## the reaction MoOCl4(g) + 4 Zn(C2H5)2(g) → Mo(s) + 4 Zn(C2H5)Cl(g) + 7/2 C2H4(g) + CO(g) + 3 H2(g)
rev-vdW-DF2 results
remark: this method missed its lab check, putting depositions too far uphill
ΔEel for the reaction: 1.83 eV
reaction free energy at 200 °C with each gas at 1 bar: -3.19 eV
reaction free energy at 300 °C with each gas at 1 bar: -4.07 eV
reaction free energy at 400 °C with each gas at 1 bar: -4.95 eV